Simulation summary

## Pt(CH3)2(CO) adsorbed on Si-terminated PtSi(011) (axes b < a < c)
rev-vdW-DF2 results
remark: this method missed its lab check; some starts fell apart, so it may be short-lived
formation energy ΔEf with respect to solid platinum and gaseous CH4, H2O and H2: 2.85 eV

## silicon-I, Be substitutional, total spin moment of 1 μB in the -1 charge state and 0 μB in the -2 charge state
HSE06 results
remark: from an extrapolated curve; such barriers missed their lab check, and real ones can be far lower
Marcus activation energy for electron capture by the defect in charge state -1: 0.65 eV
hole capture barrier Eb (classical, CCD, initial charge state q = -2): 0.22 eV
hole capture barrier from Marcus theory (initial charge state -2): 0.13 eV

## Sb-substituted wurtzite AlN (8.33% cation-site substitution), fully relaxed Al44Sb4N48 supercell, one special quasi-random structure
r²SCAN+rVV10 results
mean Z* of Al normal to the c axis: 2.62 e
mean Z*zz of Al (z ∥ c): 2.77 e
mean Z* of Sb normal to the c axis: 2.51 e
mean Z*zz of Sb (z ∥ c): 3.12 e
mean Z* of N normal to the c axis: -2.61 e
mean Z*zz of N (z ∥ c): -2.80 e

## Mo(110), with half a layer of O in threefold hollows (2×1), one impact of a neutral 25 eV Ar atom, normal incidence, impact parameters 0.72 Å to O (1.1 Å above the surface) and 0.97 Å to Mo (0.1 Å below), slab at 0 K, depth measured from the topmost host atom, positive inward
r²SCAN molecular dynamics results
remark: one trajectory, not a mean
depth coordinate of the projectile at time 1.2 fs: -4.34 Å
depth coordinate of the projectile at time 7.1 fs: -3.69 Å
depth coordinate of the projectile at time 13.1 fs: -3.04 Å
depth coordinate of the projectile at time 19.5 fs: -2.40 Å
depth coordinate of the projectile at time 29.1 fs: -1.73 Å
depth coordinate of the projectile at time 36.9 fs: -1.48 Å

## silicon (110) passivated with hydrogen except at the sites involved, reaction Si2H5* + H* → SiH2* + SiH4(g) (elimination from an adsorbed fragment; the group's SiH3 leaves with the other site's H, and its Si atom bonds to that site) at two bonded surface atoms (Ge-Si2H5 and Ge-H), 1.25 nm² supercell
RPBE//r²SCAN+rVV10 results
remark: not checked against measurements
reaction energy ΔE with the products at infinite separation: 1.17 eV
reaction energy (to the adsorbed products, before desorption): 1.27 eV
desorption energy of the gaseous byproduct: -0.10 eV

## the gas-phase reaction Li(iPr-fmd) → Li + iPr-fmd, iPr-fmd: N,N'-diisopropylformamidinato
ωB97M(2)//PBE0-D3(BJ) results
remark: not checked against measurements
bond dissociation enthalpy at 298 K: 380.4 kJ mol⁻¹

## InGaZnO4 in the amorphous phase, Ga atom (with a share of the trapped electrons; neighbours O at 1.89, 1.90 and 1.99 Å; nearest metal Zn at 2.58 Å; 1.32 Å from the defect) at an O vacancy (charge 0; the missing O was bonded to 2 Ga and 1 Zn; nearest metals Ga at 1.3 Å, Zn at 1.9 Å, Ga at 2.5 Å, Ga at 3.1 Å and Zn at 3.4 Å)
r²SCAN ΔSCF results
remark: not checked against measurements; a learned potential made the glass
Ga 2p core-level binding energy shift relative to the Ga average in the defect-free film: -0.87 eV

## GaAs(110), with one OH on each top Ga and one H on each top As, etch step *Ga + *AsH2 + HF(g) → *Ga-F + AsH3(g) (HF turning AsH2 into AsH3; once the site has reacted with 1 HF), 1.35 nm² surface cell
r²SCAN+rVV10 results
remark: the saddle covers only a later part of the step; the surface is metastable, as it has a lower form
r(Ga-F) at the TS, bond formed: 2.06 Å
r(As-H) at the TS, bond formed: 1.69 Å
fluorine-hydrogen distance in the transition-state geometry, for the bond that breaks: 1.22 Å
As–Ga distance at the saddle point, shorter of two bonds broken by the reaction: 2.43 Å
As–Ga distance at the saddle point, longer of two bonds broken by the reaction: 3.60 Å
ω_imag at the TS, lower bound on its absolute value: 334 cm-1

## Ru (0001), bare, tricarbonyl(trimethylenemethane)ruthenium adsorbed on a full inhibitor layer of butylamine (bound by BuNH2 → C4H10N* + ½ H2; 2.5 per nm²), less one molecule per cell,, 1.57 nm² supercell
r²SCAN+rVV10 results
remark: not checked against measurements
non-dissociative adsorption energy (negative if bound): -3.99 eV

## gas-phase dissociation Mo(EtCp)(CO) → Mo(EtCp) + CO
ωB97M-V//ωB97X-D3(BJ) results
remark: not checked against measurements
bond dissociation energy D_0: 2.16 eV

## Q³ α-cristobalite SiO2(101) surface (4.9 SiOH nm⁻²), band of the O-H stretch of weakly hydrogen-bonded OH bonded to Si (the higher in wavenumber of 2 such; 2 modes per cell) at the reacting site after the step O-H* + HfCl4 → O-HfCl3* + HCl, cell area 1.6 nm²
PBEsol results
remark: not checked against measurements; the product may have lower forms
IIR per cell (E ⊥ surface): 140 km/mol

## ZnTe (space group F-43m), Ge on Zn's site
DD-RSH-CAM results
d_min(Ge–Zn), q = -2: 2.44 Å
Δr(Ge) from the lattice site, q = -2: 0.93 Å

## vanadium–osmium neutral-atom pair in isolation, lowest-energy electronic solution found, head-on encounter, energy as ECM
scalar-relativistic ωB97M-V results
remark: not checked against measurements
distance of closest approach at 300 eV: 0.842 Å
distance of closest approach at 1000 eV: 0.633 Å
distance of closest approach at 3000 eV: 0.4543 Å

## dissociation of adsorbed (CH3)3CN into adsorbed CH3C(CH2)(CH3)N and H on N-covered, Si-terminated tetragonal MoSi2(112) (7.3 N nm⁻²), surface cell area 1.24 nm²
rev-vdW-DF2 results
remark: the layer has a lower arrangement that the search missed; the surface itself rearranges; may include a further rebuilding of the surface
TS C···H distance (bond cleavage): 1.57 Å
TS imaginary mode frequency with a frozen slab (absolute value): 1139 cm-1
q_ads(TS), net Bader charge: -1.82 e

## the gas-phase dissociative electron attachment e⁻ + SiClBrI2 → SiClBrI + I⁻
PBE0-D3(BJ)//ωB97X-D3(BJ) results
remark: not checked against measurements
thermochemical threshold Eth(0 K): -0.06 eV

## amorphous indium zinc oxide with an atomic In:Zn ratio of 5:1, In atom (bonded to 6 O; 3.60 Å from the defect) at an O vacancy (charge +2; the missing O was bonded to 3 In; nearest metals In at 2.0 Å, In at 2.3 Å, In at 2.7 Å, In at 3.2 Å and In at 3.3 Å)
LAK on r²SCAN geometries results
remark: such values missed their lab check, which had only other elements; a learned potential made the glass
¹¹⁵In nuclear quadrupole coupling constant (C_Q): 202 MHz